Simulation summary

Q: What does DFT-PBEsol give for NiB [I41/amd]?
A: The E$_{form}$ is -0.29 eV/atom.
In the lab, NiB (orthorhombic, Cmcm) shows a formation enthalpy of -46.4 kJ/mol (298 K).